Simulation summary

compound & symmetry & system & method & workfunction [eV] & experiment \\
\hline
PtTe5 & P2/m & (001) surface & r2SCAN meta-GGA & 4.50 & - \\
(111)-oriented LaAu surface & Cmcm, no. 63 & - & r2SCAN meta-GGA & 2.92 & - \\
(112)-oriented TiPt$_{2}$Cu surface & I4/mmm, no. 139 & - & r2SCAN meta-GGA & 4.83 & - \\
(100)-oriented Nb$_{4}$VZnSb$_{2}$ surface & I4/mcm, no. 140 & - & r2SCAN meta-GGA & 4.28 & - \\
(20$\bar{2}$1)-oriented 4H-Ag surface & - & - & r2SCAN meta-GGA & 4.31 & Ag (Fm-3m): work function 4.52 eV \\
dhcp La & P63/mmc & (20-21) surface & r2SCAN meta-GGA & 3.03 & La (α, hexagonal, P63/mmc): work function 3.5 eV \\
Ti2N2F & I4/mmm & (110) surface & r2SCAN meta-GGA & 3.53 & - \\
BiSc4Te3 & I4/mmm & (100) surface & r2SCAN+rVV10 & 3.27 & - \\